Computed values

Q: What does PBEsol+DMFT give for Cr substituting for Al (6-fold site) in sillimanite (Al2SiO5) (space group Pnma) (1 in 8)?
A: The largest long-lived d-shell local moment in the paramagnetic state is 2.940 μ_B and the largest instantaneous d-shell magnetic moment is 3.069 μ_B.

Q: What does r2SCAN+D3(BJ) give for calcium thorium bromide (CaThBr6) (space group Pmma)?
A: The volume is 29 Å³ per atom.

Q: What does r²SCAN give for ordered ZnS0.2Te0.8 (space group Cm)?
A: The calculated max. energy gap near EF is 1.464 eV and the calculated highest occupied to lowest unoccupied eigenvalue gap is 1.464 eV.

Q: What does r²SCAN give for the (001) face of Nb-Mo-Co compound Nb6Mo5Co (space group Immm) (20.2 Å film)?
A: The work function φ is 4.6 eV.

Q: What does vdW-DF give for the (11-20) face of Ti-Ru compound Ti4Ru (space group R-3m) (4.4 Å film)?
A: The work function φ is 3.6 eV.

Q: What does HSE give for a β-GaAgO2(100) slab (13.6 Å film)?
A: The ionization potential (IP) is 6.2 eV.

Task: estimate the rVV10 result for bismuth on the tin site (site 1 of 3) in PtSn3S5Te3 (space group Cm) (1 in 6).
Answer: density of states within about 0.4 eV of the Fermi energy 0.320 states/eV per atom

Q: What does r2SCAN+D3(BJ) give for a 2D form of CaPS3 (space group R-3) (4 layers)?
A: The directional harmonic mean hole mass ⟨1/mh*⟩⁻¹ is 2.231 m_0.

Q: What does HSE give for the neutral platinum vacancy (10-fold site) in Pt-In-Bi compound Pt5InBi (space group P4/mmm) (28-atom cell, from the pure elements) (remark: doubtful: it includes the strain energy of another functional's geometry)?
A: The formation enthalpy is 1.0 eV.

Q: What does r²SCAN give for a neutral W vacancy (site 1 of 4) in Ta2W9Mo (space group I4/mmm) (24-atom cell)?
A: The density of states within about 0.4 eV of the Fermi energy is 0.504 states/eV per atom.

Q: What does HISS give for germanium on the titanium site in B11 AuTi (space group P4/nmm) (1 in 16)?
A: The density of states within about 0.4 eV of the Fermi energy is 0.348 states/eV per atom.

Task: estimate the N12 result for the Ta-Ru-Co-Ni compound Ta2RuCo2Ni3 (space group Amm2) (remark: doubtful).
Answer: E_mix (ref. Ta2RuCo5 and Ta2RuNi5, both Cmmm) -2.974 meV/atom

Task: estimate the GGA-PBEsol result for the (10-10) face of Sc-Zn-Al compound Sc2ZnAl3 (space group P6_3/mmc) (4.6 Å film).
Answer: work function φ 3.7 eV

Q: What does GGA-PBEsol give for vanadium on the strontium site in strontium tin oxide (Sr2SnO4) (space group Cmce) (8.33% V) (remark: doubtful: two programs disagree under PBEsol)?
A: The largest atomic spin magnetic moment is 1.917 μ_B.

Q: What does HISS give for the (100) face of Zr-Ti-Ga compound Zr2TiGa2 (space group P4/mbm) (10.5 Å film) (remark: doubtful: it includes the strain energy of another functional's geometry)?
A: The γ_surf is 2.2 J/m².

Q: What does HSE give for an ordered In1.5Al0.5O3(11-20) slab (space group P-6m2) (6.8 Å film)?
A: The γ_surf is 1.0 J/m².